compound, symmetry, case, experimental value, functional, result
Ca2LaN2, No. 164, -, -, r²SCAN, theoretical density 3.69 g/cc; energy relative to competing phases 15 meV atom⁻¹; cohesion energy 4.67 eV/atom; DOS at EF 0.16 per eV per atom
BaN, No. 12, -, -, r²SCAN, theoretical density 4.08 g/cc; cohesion energy 4.01 eV/atom; DOS at EF 0.71 per eV per atom
PaN2, No. 225, -, -, GGA-PBEsol, theoretical density 11.10 g/cc; DOS at EF 0.91 per eV per atom
AuI, P42/ncm, -, density = 8.25 g/cm³ (tetragonal), r2SCAN+D4, theoretical density 8.19 g/cc; energy relative to competing phases -10 meV atom⁻¹
CdGaSbS4, No. 82, -, -, r2SCAN+rVV10, theoretical density 4.38 g/cc; energy relative to competing phases 201 meV atom⁻¹; cohesion energy 3.23 eV/atom
Sb2S3, No. 166, -, "Sb2S3 (Pnma): cohesive energy = 3.12 eV per atom (heats of formation); Sb2S3 (black, Pnma): density = 4.64 g/cm³ (298 K)", r²SCAN, theoretical density 4.44 g/cc; cohesion energy 3.01 eV/atom
CsAsF6, No. 148, -, -, r²SCAN, theoretical density 3.94 g/cc; energy relative to competing phases -290 meV atom⁻¹; cohesion energy 3.77 eV/atom
LiMnP, No. 129, -, "density = 3.05 g/cm³ (LiMnP type, measured density)", r2SCAN+rVV10, theoretical density 3.18 g/cc; energy relative to competing phases -78 meV atom⁻¹; cohesion energy 3.63 eV/atom
ordered TlI0.75Br0.25, No. 229, -, -, r2SCAN+rVV10, theoretical density 7.52 g/cc; energy relative to competing phases 18 meV atom⁻¹; cohesion energy 2.67 eV/atom
CsAsO2, No. 7, -, -, r2SCAN+rVV10, theoretical density 4.54 g/cc; energy relative to competing phases 10 meV atom⁻¹; cohesion energy 4.04 eV/atom
Ra2BiTaO6, No. 148, -, -, r²SCAN, theoretical density 9.54 g/cc; cohesion energy 5.73 eV/atom
CuGaF6, No. 148, -, -, r²SCAN, theoretical density 4.62 g/cc; energy relative to competing phases 21 meV atom⁻¹; cohesion energy 3.76 eV/atom
SrCdBiSb, No. 139, -, -, r2SCAN+rVV10, theoretical density 7.28 g/cc; energy relative to competing phases 8 meV atom⁻¹; cohesion energy 2.82 eV/atom; DOS at EF 0.17 per eV per atom
Li2CoGe, No. 216, spin polarisation off, -, r²SCAN, theoretical density 5.11 g/cc; cohesion energy 3.07 eV/atom; DOS at EF 0.604 per eV per atom
ordered RuSe1.5S0.5, No. 148, -, -, r2SCAN+rVV10, theoretical density 7.71 g/cc; energy relative to competing phases 40 meV atom⁻¹; cohesion energy 4.65 eV/atom
RaWO4, No. 141, -, -, r²SCAN, theoretical density 6.39 g/cc; energy relative to competing phases 44 meV atom⁻¹; cohesion energy 6.25 eV/atom
kolbeckite (ScPO4·2H2O), -, -, "density = 2.35 g/cm³ (sterrettite, natural mineral, relative density)", r²SCAN, theoretical density 2.35 g/cc; energy relative to competing phases 3 meV atom⁻¹; cohesion energy 4.92 eV/atom
CaGe(BO3)2, R-3, -, -, r²SCAN, theoretical density 3.82 g/cc; energy relative to competing phases 1 meV atom⁻¹; cohesion energy 6.14 eV/atom
RbSrBiO3, No. 143, -, -, r²SCAN, theoretical density 5.67 g/cc; energy relative to competing phases -23 meV atom⁻¹; cohesion energy 4.22 eV/atom
CsInMo2O8, No. 164, -, -, r²SCAN, theoretical density 3.88 g/cc; energy relative to competing phases -30 meV atom⁻¹; cohesion energy 5.24 eV/atom
TiSe3, No. 11, spin polarisation off, -, r2SCAN+rVV10, theoretical density 5.44 g/cc; cohesion energy 4.22 eV/atom
ScC2O3, No. 12, -, -, r2SCAN+rVV10, theoretical density 2.76 g/cc; energy relative to competing phases 313 meV atom⁻¹; cohesion energy 6.54 eV/atom
SrHg2IF, P4/nmm, -, -, r2SCAN+rVV10, theoretical density 7.65 g/cc; energy relative to competing phases 47 meV atom⁻¹; cohesion energy 2.99 eV/atom; DOS at EF 0.05 per eV per atom
NaLiV2O6, No. 15, -, -, r²SCAN, theoretical density 2.84 g/cc; energy relative to competing phases -6 meV atom⁻¹; cohesion energy 5.43 eV/atom
Sn2(BF4)F3, P3m1, -, -, r²SCAN, theoretical density 3.62 g/cc; cohesion energy 4.58 eV/atom
AcIrIn5, No. 123, -, -, r²SCAN, theoretical density 9.28 g/cc; energy relative to competing phases -7 meV atom⁻¹; cohesion energy 3.70 eV/atom; DOS at EF 0.33 per eV per atom
TlCuZnS2, No. 119, -, -, r2SCAN+rVV10, theoretical density 6.68 g/cc; energy relative to competing phases 61 meV atom⁻¹; cohesion energy 3.40 eV/atom
GaAsO4, No. 20, -, "GaAsO4 (hexagonal, P3121): density = 4.2 g/cm³ (calculated from X-ray cell)", r²SCAN, theoretical density 3.90 g/cc; energy relative to competing phases 13 meV atom⁻¹; cohesion energy 4.48 eV/atom
CdZnBe2Te4, No. 82, -, -, vdW-DF3-opt2, theoretical density 5.51 g/cc; energy relative to competing phases 18 meV atom⁻¹
LaPd2Al3, P6/mmm, -, -, r²SCAN, theoretical density 6.44 g/cc; energy relative to competing phases -41 meV atom⁻¹; cohesion energy 4.70 eV/atom; DOS at EF 0.42 per eV per atom
Ba4ZrO6, No. 167, -, -, r²SCAN, theoretical density 6.05 g/cc; energy relative to competing phases 53 meV atom⁻¹; cohesion energy 5.91 eV/atom
CaHfH4, No. 166, -, -, r²SCAN, theoretical density 6.05 g/cc; energy relative to competing phases 20 meV atom⁻¹; cohesion energy 3.55 eV/atom; DOS at EF 0.15 per eV per atom